DFT results

HSE06 run on orthorhombic K2PtTe2 in #71 finished: computed minimum vertical gap between the valence and conduction bands = 2.18 eV, computed Eg (with SOC) = 1.41 eV
r²SCAN+rVV10 run on monoclinic scandium dioxide in #12 finished: E_f = -3.22 eV per atom
HSE06 run on triclinic W11MoO36 in #1 finished: computed Eg (with SOC) = 3.19 eV
r²SCAN run on rhombohedral scandium chromite in #148 finished: magnetic moment = 0.00 μB/atom
r²SCAN run on rhombohedral BiInSe3 in #160 finished: magnetic moment = 0.00 μB/atom
a search for surface states (r²SCAN+rVV10) run on monoclinic CdSnSbP in #9 (remark: may differ on a face or cut of like energy; a learned potential puts a cut that couldn't be used 0.09 J/m² lower; a narrow gap among heavy atoms, without spin-orbit coupling) finished: computed extent of unoccupied surface states into the band gap = 0.00 eV, computed band gap narrowing due to occupied surface states = 0.00 eV, computed energy range of the band gap covered by surface states = 0.00 eV
r²SCAN+rVV10 run on CdZn3S4 in P-43m, (110) surface finished: semi-local DFT electron affinity (EA) = 3.96 eV, semilocal ionization energy = 6.30 eV
r²SCAN run on Ca3Al2N4 in P212121, (011) surface, another cut finished: surface energy γ = 1.41 J m⁻²
r²SCAN run on YNiIn in P-62m finished: volume per atom = 20.0 Å³/atom
HSE06 run on monoclinic strontium aluminate in #4 finished: HSE06 minimum same-k energy spacing from the lowest conduction band to the next near the conduction band minimum (up to 5 eV) = 2.03 eV
GGA-PBEsol run on Y16PdAl15O48 in P-1 finished: volume per atom = 10.3 Å³/atom
r²SCAN run on rhombohedral CaLa2CoO6 in #148 finished: elongation of the Wulff shape = 1, flatness of the Wulff polyhedron = 1.046, largest {hkl} Wulff area fraction = 47 %, average surface energy γ_avg of the Wulff particle = 0.90 J m⁻², E_f of a 5 nm nanoparticle = -2.756 eV per atom, sphericity of the equilibrium crystal shape = 0.92
r²SCAN run on monoclinic In2HfS3 in #11, (100) face finished: surface energy γ = 0.11 J m⁻²
r²SCAN run on rhombohedral Mn4Co8Ga3Si in #166 finished: K0 = 205 GPa
r²SCAN run on CsYW2O8 in C2/c finished: E_f = -2.75 eV per atom
r²SCAN+rVV10 run on cubic thorium dodecaboride in #225, (100) face finished: surface energy γ = 3.13 J m⁻²
r²SCAN run on rhombohedral BaBi3Fe3TiO12 in #146 finished: maximum on-site magnetic moment = 3.83 μ_B, μ_0M_s = 0.00 T, lowest energy among non-FM spin configurations, referenced to FM = -195 meV per magnetic atom
r²SCANh run on triclinic Sr16Y7Bi8RhO48 in #2 finished: volume per atom = 14.5 Å³/atom
HSE06 (with r²SCAN's spin-orbit coupling added) run on PbS3 in P21/m, gap: HSE06, wavelength: 589, thickness: 500 finished: computed Eg (with SOC) = 0.60 eV, computed offset of the smallest direct gap above the band gap in the presence of spin-orbit interaction = 0.11 eV
r²SCAN run on trigonal TaNbC in #156, interstitial Cu finished: Eb of one added Cu atom = -3.60 eV, V(host + one Cu atom) − V(host) = 15.0 Å3, change in total magnetic moment of the cell on adding one Cu atom = 0.00 μ_B
r²SCAN run on rhombohedral Mg2MnWO6 in #146 finished: K0 = 146 GPa
the study of a defect (r²SCAN, against HSE06's band edges, with one trapped carrier's self-interaction removed) run on alpha-zinc pyrovanadate in #15, Ti-for-vanadium substitution finished: formation energy of the defect with the Fermi level at mid-gap, under growth conditions that favour it = 1.35 eV
r²SCAN run on orthorhombic Ti3Nb2B6 in #65 finished: elongation of the Wulff shape = 1.03, flatness of the Wulff polyhedron = 1.067, largest {hkl} Wulff area fraction = 40 %, average surface energy γ_avg of the Wulff particle = 3.17 J m⁻², E_f of a 5 nm nanoparticle = -0.683 eV per atom, sphericity of the equilibrium crystal shape = 0.94
RPBE run on cubic MgZn3Te4 in #215, (100) face (remark: relaxed again to a volume 9% larger than its try's) finished: hydrogen adsorption energy calculated with the RPBE functional = 1.41 eV